Computed values

Cu (space group No. 225), freestanding 0.76-nm-thick (110)-oriented thin film, slab of 6 atomic layers, ordered H adlayer (5.5 atoms/nm²) on the top surface | r²SCAN | relaxed interlayer distance between layers 1 and 2 from the top: 1.222 Å | relaxed interlayer distance between layers 2 and 3 from the top: 1.282 Å | relaxed interlayer distance between layers 3 and 4 from the top: 1.252 Å
Al(CH₃)₃* dissociation to Al(CH₃)₂* and CH₃* on Al–Co-terminated CoAl(110) with an adlayer of 14.3 Al atoms nm⁻², supercell area of 0.91 nm² | harmonic transition-state theory on rev-vdW-DF2 (remark: this method missed its lab check on clean surfaces' barriers; no saddle, as the path falls straight to the products; may be too fast, as any rise to the separated fragments isn't counted; DFT didn't follow the whole path) | log10 of the reactive sticking coefficient at 300 °C: 0.0
theta-Al2O3 (space group C2/m), Ga on Al's site, in its lowest form at each charge | HSE (remark: not checked against measurements) | lowest eigenvalue of the elastic dipole tensor in charge state 0 (positive for lattice expansion): 3.0 eV | middle principal value of the elastic dipole tensor P_ij at q = 0 (positive = expands the crystal): 3.0 eV | highest principal component of the elastic dipole tensor, P_max (charge state 0, positive for expansion of the host): 3.4 eV
a 3-atom Mo cluster on bare β-Si3N4(0001), lowest form found, unreacted with the surface | rev-vdW-DF2 (remark: the same calculation in r2SCAN+rVV10 missed its lab check; an atom lies within the surface; the surface is metastable, as it has a lower form) | energy cost of splitting off one atom as an isolated adatom: -0.25 eV
gas-phase dissociative electron attachment e⁻ + SiH(OEt)3 → Si(OEt)3⁻ + H | PBE0-D3(BJ)//ωB97X-D3(BJ) (remark: not checked against measurements) | E_th (thermochemical, 0 K): 2.57 eV
aqueous conversion of [La(HO2)(H2O)7]²⁺ (distorted capped square antiprismatic, singlet, ligand bound by 1 O and 1 OH, protonated at coordinated O) to [La(HO2)(H2O)6]²⁺ (dodecahedral, singlet, ligand bound by 1 O and 1 OH, protonated at coordinated O), balanced by liquid water; ligand, in any protonation state: peroxide | ωB97M-V/SMD//B3LYP-D4 with no outer waters (remark: not checked against measurements) | standard ΔG at 25 °C: 0.8 kJ/mol
the aqueous conversion of [Bi(C3H4N2)(OH)(H2O)5]²⁺ (distorted pentagonal bipyramidal, singlet, ligand bound by 1 ring N, protonated at ring N) to [Bi(C3H4N2)(OH)(H2O)3]²⁺ (square pyramidal, singlet, ligand bound by 1 ring N, protonated at ring N), balanced by liquid water; ligand, in any protonation state: imidazole | ωB97M-V/SMD//B3LYP-D4 with no outer waters (remark: not checked against measurements) | standard ΔG at 25 °C: -12.8 kJ/mol
layered hexagonal (held flat) AlN with Zn on 8.33% of the cation sites and Si on 8.33% of the cation sites, clamped to the wurtzite phase's (0001) plane at -2% biaxial strain, one quasi-random Al40Zn4Si4N48 cell | r2SCAN+rVV10 | effective coordination number of Al: 3.2 | mean Al bond length: 1.778 Å | effective coordination number of Zn: 3.1 | mean Zn bond length: 1.853 Å | effective coordination number of Si: 3.2 | mean Si bond length: 1.680 Å
Al(CH₃CH(CH₂)CH₃)Br* → Al(CH₃CH(CH₂)CH₃)* + Br* on Al-terminated Al₃Ta(110) | r2SCAN+rVV10//rev-vdW-DF2 (remark: the same calculation in rev-vdW-DF2 missed its lab check) | E_TS − E_IS, with the adsorbed reactant as initial state: 0.46 eV
gaseous Cl2, name: chlorine | CCSD(T)//ωB97X-D3(BJ) | vertical ionization energy: 11.49 eV | IE_ad: 11.42 eV | electron affinity (adiabatic): 2.39 eV
Al(CH₃)₃ on Al/Ni-terminated NiAl(110) with preadsorbed acac (1.2 nm⁻²), 1.64 nm² cell, acac: acetylacetonate | rev-vdW-DF2 (remark: this method missed its lab check on clean surfaces; the clean surface's cell may differ in width) | change in adsorption energy relative to the clean surface (positive = weaker binding): -0.10 eV
tetrakis(dimethylamido)hafnium(IV) on the bare (110) face of tantalum, molecular adsorbate, areal density 0.81 nm⁻² | rev-vdW-DF2 (remark: the same calculation in r2SCAN+rVV10 missed its lab check) | E_ad (negative values indicate attraction to the surface): -2.89 eV
gas-phase dissociation InH(OiPr)⁻ → In(OiPr)⁻ + H | ωB97M-V//ωB97X-D3(BJ) (remark: not checked against measurements) | energy change on dissociation at 0 K: 2.62 eV
bare Mo(110), Si atom (in F3Si; bonded to 3 F, and to Mo of the surface) of reacted SiF4 (split into F3Si (on Mo) and F (on Mo)), coverage 0.89 per nm² | PBEsol ΔSCF on r2SCAN+rVV10 geometries (remark: its lab check passed, but had no case like this; other products may be lower) | Si 2p3/2 binding energy (referenced to the Fermi level, calibrated to one measured line): 101.72 eV
gaseous HfCl2(OiPr)⁻, anion of: dichloro(isopropoxo)hafnium | ωB97M-V//ωB97X-D3(BJ) | ground state multiplicity M: 1
(2×1) Si(100) with one hydrogen atom chemisorbed on each atom of the surface dimers, etch step (*Si)2(*SiH)SiH + HCl(g) → (*Si)2SiHCl + *SiH2 (HCl breaking the Si-Si dimer bond; doped with As; As in place of a subsurface Si, two bonds from the site), cell area 1.18 nm² | HSE06-D3(BJ)//r2SCAN+rVV10 (remark: its k-points omit Γ, so the gap may be too wide) | calculated transition-state bandgap of the thin slab with surface states: 1.15 eV